DFT results

t-ZrO2 (101) slab in vacuum (P42/nmc, 5 cation layers), hkl in the 3.6 × 3.6 × 5.2 Å cell setting, O → 2 F substitution at a coverage of 1 per 45 Å² on each surface; r²SCAN+rVV10 (remark: not checked against measurements); mean cation–fluorine bond length for 1-fold coordinated surface fluorine: 1.90 angstrom; mean q_Bader of surface F bound to 1 cation: -0.68 e; mean cation–F bond length for 2-coordinate F at the surface: 2.25 angstrom; average Bader charge of 2-fold coordinated surface F: -0.79 e; mean cation–O bond length for 3-coordinate O at the surface: 2.17 angstrom; average Bader charge of 3-fold coordinated surface O: -1.33 e
one Cs atom on a free-standing graphene membrane with an O-substituted one-ring nanopore (6 C atoms missing, 6 rim atoms replaced by O), at its final position after adsorption; r²SCAN+rVV10 (remark: this method missed its lab check); normal distance to the central plane of the 2D layer: 1.19 angstrom
gas-phase dissociation Hguan → CH3CHNHC(N(CH3)2)NCH(CH3)2 + CH3, parent molecule: N,N'-diisopropyl-N'',N''-dimethylguanidine; PBE0-D3(BJ)//ωB97X-D3(BJ) (remark: not checked against measurements); D_0: 3.33 eV
normal O site near the interface of an amorphous HfO2 film on amorphous InGaZnO4, 5.7 Å into the amorphous HfO2 from interface 1, total charge +1, reaction: O-H → H on another O, sought towards the channel's middle; HISS + transition-state theory with a kT/h prefactor (remark: one path at one site in one model; an end point may not be fully relaxed; the path dips below its end; not checked against measurements); log10 k_−1 (k_−1 in s⁻¹, reverse step, ZPE-corrected) at 125 °C: 10.3; log10 k_−1 (k_−1 in s⁻¹, reverse step, ZPE-corrected) at 400 °C: 11.6
Si-terminated bare CoSi2(111) surface (outermost trilayer Si-Co-Si), N atom (bonded to 2 C and Ta; N-C 1.46 Å, N-Ta 2.04 Å; one of 3 alike) of intact adsorbed Ta(NMe2)5, coverage 0.91 × 10¹⁴ cm⁻²; r²SCAN ΔSCF on r²SCAN+rVV10 geometries (remark: not checked against measurements; at best metastable, as a reacted form is lower); initial-state part of the N 1s shift (relative to N bonded to 2 C and Ta in gaseous Ta(NMe2)5, 1.44, 1.45 and 2.03 Å from its heavy neighbours, after adding the adsorbate-free surface's work function): 2.33 eV
clean (110) surface of tungsten, HfCl4 adsorbed on a full inhibitor layer of benzotriazole (bound by benzotriazole → C6H5N3*; 2.0 per nm²), less one molecule per cell,, supercell area of 1.48 nm²; r²SCAN+rVV10; closest approach of the molecule's Cl to any surface W atom: 2.52 angstrom; closest approach of the molecule's Hf to any surface W atom: 2.73 angstrom; precursor Hf height above the top non-hydrogen atom of the undisturbed layer: 0.1 angstrom; net Bader charge of the adsorbed molecule: -0.78 e
gaseous Ni(dmamp), name: (1-dimethylamino-2-methyl-2-propoxo)nickel; B2GP-PLYP-D3(BJ)//ωB97X-D3(BJ) (remark: not checked against measurements; spin-contaminated; an electronic state is unsure); vertical ionization energy: 6.00 eV; IP_ad: 5.73 eV; electron affinity at the fixed neutral geometry: 0.27 eV
L11 PtCu (R-3m); r²SCAN; lattice parameter a: 2.7179 angstrom; unit-cell edge length c: 12.7688 angstrom [experiment: a = 2.7, c = 12.9 Å (L1_1 (rhombohedral, ordered))]
Hf(NEtMe)4 adsorbed on amorphous InGaZnO4 with 6.9 OH per nm², adsorbed without dissociation, 0.43/nm²; HSE06-D3//r²SCAN+rVV10 (remark: not checked against measurements; one small patch, and a learned potential made the glass; the surface is metastable, as it has a lower form; at best metastable, as a reacted form is lower in r2SCAN+rVV10); E_ads (negative for stable adsorption): -2.51 eV
TaN (tantalum nitride) (No. 187), oxygen atoms randomly occupying nitrogen lattice sites, c = 5.9/100 per lattice site, or 12% relative to N sites only; GGA-PBEsol; root mean square deviation (RMSD) of atomic positions from the lattice sites: 0.02 angstrom; largest principal strain against the perfect crystal at equal volume (in any cell, uncertain by up to 2 points): 0.3 %
hydroxyl-terminated α-Al2O3(0001) at a bridging OH coverage of 15.3 nm⁻², Zr atom (bonded to 4 N, and to O of the surface) of intact adsorbed Zr(NMe2)4, coverage 0.73 × 10¹⁴ cm⁻²; r²SCAN ΔSCF on r²SCAN+rVV10 geometries (remark: not checked against measurements; less sure for a transition metal in a compound); core-level Zr 3d5/2 binding-energy shift (relative to Zr bonded to 4 N in gaseous Zr(NMe2)4): -0.42 eV; initial-state part of the Zr 3d5/2 shift (relative to Zr bonded to 4 N in gaseous Zr(NMe2)4): 0.38 eV; final-state (screening) part of the Zr 3d5/2 shift (relative to Zr bonded to 4 N in gaseous Zr(NMe2)4): -0.80 eV
pristine molybdenum (110) substrate, N atom (in C6H18HfN3; bonded to 2 C and Hf, and to Mo of the surface; one of 2 alike) of the adsorbed product of the step Hf(NMe2)4 → Hf(NMe2)3* + NMe2*, coverage 0.89 × 10¹⁴ cm⁻²; RPBE ΔSCF on r²SCAN+rVV10 geometries (remark: not checked against measurements; the product may have lower forms); ΔBE(N 1s) vs. N bonded to 2 C and Hf in Hf(NMe2)4(g) after adding Φ of the adsorbate-free surface: 0.24 eV
gaseous CuC5F3H9O5P in the saturated vapor over solid Cu4(C3H9O3P)4(O2CCF3)4 (C3H9O3P has SMILES COP(OC)OC), molecular crystal, space group P-1, 2 formula units per primitive cell, an ordered model of a disordered crystal; PBE0-D4//rev-vdW-DF2 (remark: the same calculation in rev-vdW-DF2 missed its lab check on differences between like compounds; melting and decomposition are ignored; this method overstates metal-organics' vapor pressures, on average over tenfold; a very soft mode may overstate the entropy and pressure); vapour-phase mole fraction at the temperature where the vapour pressure reaches 1 Torr: 0.99
La2Ni2I (lanthanum nickel iodide) (No. 187), r2SCAN-optimized geometry; LAK + Boltzmann transport with a constant mean free path (remark: the same calculation in r2SCAN missed its lab check; without dispersion, so weakly bound layers or chains may lie too far apart; the mean Hall coefficient's sign depends on the scattering that is assumed; so anisotropic that a polycrystal's value can lie far from the mean); ordinary RH at 295 K (H ∥ a, low-field limit, negative if electron-like): -4.25 ×10⁻¹⁰ m³/C; ordinary Hall coefficient R0 in the low-field limit (T = 295 K, H ∥ c, negative for electrons): 6.76 ×10⁻¹⁰ m³/C; orientationally averaged weak-field ordinary Hall coefficient at 295 K: -0.579 ×10⁻¹⁰ m³/C
Si–O bond scission by HF2⁻(aq) in the As-doped oxide cluster model SiF3-OAs(OH)2, 3 additional explicit water molecules, 1 M etchant, associative mechanism; ωB97M-V/SMD//B3LYP-D4 (remark: this method missed its lab check); gas-phase electronic term ΔE‡_gas of the Gibbs energy of activation at 25 °C: -120.9 kJ/mol; continuum solvation component of the Gibbs free energy barrier at 25 °C: 76.9 kJ/mol; ΔZPVE term in ΔG‡ (25 °C): 10.5 kJ/mol; thermal enthalpy term ΔH‡_therm of the Gibbs energy of activation at 25 °C: -6.1 kJ/mol; −TΔS‡ at 25 °C: 69.4 kJ/mol
wurtzite AlN, Vac_Al-O_N complex, charge +1, spin 3/2, about Cs symmetry, nucleus: Al with 4 N at 1.87 to 1.88 Å, 1.88 Å from the atom with the most spin, mean of 2 alike, the higher in isotropic coupling's size of 2 such; PBEsol on HSE06 geometries (remark: a state with opposed spins is lower; the ground state is unsure); ∫(ρ↑ − ρ↓) dV over the atom's Voronoi cell: 0.003 electrons